Calculated properties

clean (0001) face of Al2O3 in the alpha phase, surface Al atom (bonded to 3 O, and to N of the adsorbate; 0.4 Å above the adsorbate-free surface's top heavy atom) beside intact adsorbed SiH3(NiPr2), adsorbate coverage of 0.73 per nm² by HSE06 ΔSCF on r2SCAN+rVV10 geometries (remark: its lab check passed, but had no case like this; its calibration, in a metal, may not carry over; at best metastable, as a reacted form is lower) → BE(Al 2p3/2) relative to E_vac of the surface prior to adsorption (single-line experimental calibration) 78.19 eV